MACE-MPA-0 (machine-learned potential) gives La2Pd5PtGa in Cm a bulk modulus B of 105 GPa.

PBEsol predicts that FePt8 in I4/mmm has a bulk modulus B of 277 GPa.

PBEsol gives Mg2Cd2ZnS5 in Imm2 a bulk modulus B of 63 GPa.

EAM (force field) predicts that TaPd8 in I4/mmm has a bulk modulus B of 169 GPa.

EAM (force field) gives Ta2W4Mo in Cm a bulk modulus B of 265 GPa.

PBEsol predicts that AgCuGa2Se4 in Amm2 has a bulk modulus B of 65 GPa.

PBEsol gives Nb4WGe3 in I4/mcm a bulk modulus B of 209 GPa.

HSE06 gives calcium pyrovanadate in C2/m a bulk modulus B of 78 GPa.